Calculated properties

amorphous SiO<sub>2</sub> film surface with an areal OH density of 4.1/nm², reaction O-H* + HfCp(OMe)3 → O-Hf(C5H5)(OMe)2* + MeOH (HfCp(OMe)3 = (cyclopentadienyl)trimethoxohafnium), 1.45 nm² cell, gas at 10 Pa | transition-state theory on ωB97M-V//r2SCAN+rVV10 (remark: r2SCAN+rVV10 missed its lab check on sticking probabilities; one patch of a glass that a learned potential made; the slab has a lower form) | Arrhenius E<sub>a</sub> of the reaction from the adsorbed state at 250 °C: 0.28 eV | log10 of the forward rate constant from the adsorbed state (s⁻¹) at 250 °C: 9.9 | log10(k_−1/s⁻¹) for the reverse step at 250 °C: 5.9 | log10 of the reactive sticking coefficient at 250 °C: -0.1
amorphous Al2O3 with 7.2 OH per nm², reaction O-H* + MoCp2H2 → O-MoH2(C5H5)* + CpH (MoCp2H2 = bis(cyclopentadienyl)dihydridomolybdenum) at a full inhibitor layer of acetylacetone (enol) (bound by Hacac + OH* → C5H7O2* + H2O; 3.6 per nm²), 1.11 nm² cell, gas at 10 Pa | transition-state theory on optB88-vdW//r2SCAN+rVV10 (remark: not checked against measurements; from a constrained structure, not a true saddle; one patch of a glass that a learned potential made; the slab has a lower form; with estimated vibrations) | Arrhenius E<sub>a</sub> of the reaction from the adsorbed state at 250 °C: 4.70 eV | log10 of the forward rate constant from the adsorbed state (s⁻¹) at 250 °C: -33.1 | log10 of the reactive sticking coefficient at 250 °C: -43.5
a-Si<sub>3</sub>N<sub>4</sub> surface bearing 4.3 NH<sub>2</sub> groups and 4.3 NH groups per nm², reaction N-H* + TiCl4 → N-TiCl3* + HCl at a full inhibitor layer of acetic acid (bound by AcOH + NH2* → C2H3O2* + NH3; 4.3 per nm²), less one molecule per cell,, 1.16 nm² cell, gas at 10 Pa | transition-state theory on r2SCAN+rVV10 (remark: not checked against measurements; its edge-sharing tetrahedra may be unusually reactive; one patch of a glass that a learned potential made; the slab has a lower form; with estimated vibrations) | Arrhenius E<sub>a</sub> of the reaction from the adsorbed state at 250 °C: 1.28 eV | log10 of the first-order pre-exponential factor for reaction of the adsorbed species in s⁻¹ at 250 °C: 13.1 | log10 of the forward rate constant from the adsorbed state (s⁻¹) at 250 °C: 0.8 | log10(k_−1/s⁻¹) for the reverse step at 250 °C: 10.4 | log10 of the reactive sticking coefficient at 250 °C: -2.5
amorphous HfO2 with 6.7 OH per nm², reaction O-H* + HfCp(NMe2)3 → O-Hf(C5H5)(NMe2)2* + HNMe2 (HfCp(NMe2)3 = (cyclopentadienyl)tris(dimethylamido)hafnium) at a full inhibitor layer of ethanol (bound by EtOH + OH* → C2H5O* + H2O; 5.9 per nm²), less one molecule per cell,, 1.19 nm² cell, gas at 10 Pa | transition-state theory on optB88-vdW//r2SCAN+rVV10 (remark: not checked against measurements; one patch of a glass that a learned potential made; with estimated vibrations) | Arrhenius E<sub>a</sub> of the reaction from the adsorbed state at 250 °C: 2.22 eV | log10 of the forward rate constant from the adsorbed state (s⁻¹) at 250 °C: -13.3 | log10 of the reactive sticking coefficient at 250 °C: -24.2
TiN(111) terminated by a full O overlayer where the next N plane would sit, with one H per three O, reaction O-H* + Hf(NMe2)4 → O-Hf(NMe2)3* + HNMe2 (Hf(NMe2)4 = tetrakis(dimethylamido)hafnium) at a full inhibitor layer of trimethoxy(propyl)silane (bound by Si(nPr)(OMe)3 + H* → SiC5H13O2* + CH4O; 1.8 per nm²), 1.62 nm² cell, gas at 10 Pa | transition-state theory on optB88-vdW//r2SCAN+rVV10 (remark: not checked against measurements; an unconfirmed saddle; with estimated vibrations) | Arrhenius E<sub>a</sub> of the reaction from the adsorbed state at 250 °C: 2.61 eV | log10 of the forward rate constant from the adsorbed state (s⁻¹) at 250 °C: -15.2 | log10 of the reactive sticking coefficient at 250 °C: -23.6
bare Ru(0001), reaction Ru(chd)(CO)3 → Ru(chd)(CO)3* (between the inhibitors; Ru(chd)(CO)3 = tricarbonyl(1,3-cyclohexadiene)ruthenium) at a full inhibitor layer of pyridine (bound by pyridine → pyridine*; 2.5 per nm²), 1.57 nm² cell, gas at 10 Pa | transition-state theory on r2SCAN+rVV10 (remark: not checked against measurements; from a constrained structure, not a true saddle; the inhibitors move aside, over an unknown barrier; the top may be a constrained point on the way into the layer; with estimated vibrations) | Arrhenius E<sub>a</sub> of the reaction from the adsorbed state at 250 °C: 1.02 eV | log10 of the first-order pre-exponential factor for reaction of the adsorbed species in s⁻¹ at 250 °C: 10.6 | log10 of the forward rate constant from the adsorbed state (s⁻¹) at 250 °C: 0.8 | log10(k_−1/s⁻¹) for the reverse step at 250 °C: -17.6 | log10 of the reactive sticking coefficient at 250 °C: -11.4
bare W(110) slab, reaction Mo(CO)6 → Mo(CO)6* (between the inhibitors) at a full inhibitor layer of isopropanol (bound by iPrOH → C3H7O* + ½ H2; 4.0 per nm²), 1.48 nm² cell, gas at 10 Pa | transition-state theory on optB88-vdW//r2SCAN+rVV10 (remark: not checked against measurements; from a constrained structure, not a true saddle; the inhibitors move aside, over an unknown barrier; the top may be a constrained point on the way into the layer; with estimated vibrations) | Arrhenius E<sub>a</sub> of the reaction from the adsorbed state at 250 °C: 1.43 eV | log10 of the forward rate constant from the adsorbed state (s⁻¹) at 250 °C: -3.4 | log10(k_−1/s⁻¹) for the reverse step at 250 °C: -16.6 | log10 of the reactive sticking coefficient at 250 °C: -15.2
p(2×2) asymmetric-dimer structure of clean Si(100), reaction PH3 → PH2* + H*, 1.18 nm² cell, gas at 10 Pa | transition-state theory on HSE06-D3(BJ)//r2SCAN+rVV10 (remark: r2SCAN+rVV10 missed its lab check on sticking probabilities; a lower path may exist) | Arrhenius E<sub>a</sub> of the reaction from the adsorbed state at 250 °C: 0.42 eV | log10 of the forward rate constant from the adsorbed state (s⁻¹) at 250 °C: 8.4 | log10(k_−1/s⁻¹) for the reverse step at 250 °C: 0.2 | log10(forward TOF / s⁻¹) at 250 °C, without the back reaction: 4.6